DFT results

LDA gives B2NP (space group R3m) (remark: doubtful: it includes the strain energy of another functional's geometry) an energy of formation of -0.44 eV/atom. rSCAN predicts that Sb$_{3}$As$_{5}$O$_{12}$ (space group P1) (remark: doubtful: it includes the strain energy of another functional's geometry) has an energy of formation of -1.35 eV/atom. rev-vdW-DF2 predicts that a sheet of WMoSe3Te (space group C2/m) (1 layer) has an energy of formation of -0.42 eV/atom. PET-OMAD-S (machine-learned potential) predicts that Mo2WSn6 (space group C222) has an energy of formation of 0.20 eV/atom. PBE predicts that wolframite-type indium vanadate (space group P2/c) has an energy of formation of -1.97 eV/atom. Experiment gives Ga2O3 (C2/m) a formation enthalpy of -1080 kJ/mol (298 K). PBE predicts that alpha-gallium oxide (space group R$\bar{3}$c) (remark: doubtful: it includes the strain energy of another functional's geometry) has an energy of formation of -1.78 eV/atom. PET-OMat-S (machine-learned potential) predicts that Al$_{2}$B$_{2}$P$_{3}$N (space group Fmm2) has an energy of formation of -0.32 eV/atom. LDA gives Cd3Hg3S3TeSe2 (space group P31m) (remark: doubtful: it includes the strain energy of another functional's geometry) an energy of formation of -0.37 eV/atom. MACE-MPA-0 (machine-learned potential) gives GeSi$_{2}$N$_{4}$ (space group I$\bar{4}$2d) an energy of formation of -0.70 eV/atom. LDA predicts that Ga$_{3}$AsSb$_{2}$ (space group Imm2) has an energy of formation of -0.19 eV/atom. PBEsol predicts that FeCo$_{8}$Se$_{8}$ (space group Fm$\bar{3}$m) has an energy of formation of -0.33 eV/atom. PET-MAD-S 1.6 (machine-learned potential) predicts that Cs$_{4}$SnPb$_{3}$I$_{12}$ (space group I4/m) has an energy of formation of -1.31 eV/atom. PBEsol predicts that nickel germanide (space group Pmmn) (remark: doubtful: it includes the strain energy of another functional's geometry) has an energy of formation of -0.27 eV/atom. PBEsol predicts that CaCdSn2O6 (space group R3) has an energy of formation of -1.77 eV/atom. SevenNet-0 (machine-learned potential) gives Ge$_{2}$Sb$_{2}$Se$_{2}$Te$_{2}$S (space group Cm) an energy of formation of -0.16 eV/atom. PBE gives ordered Hf$_{0.5}$Zr$_{0.5}$STe$_{0.5}$Se$_{0.5}$ (space group C2) (remark: doubtful: it includes the strain energy of another functional's geometry) an energy of formation of -1.00 eV/atom.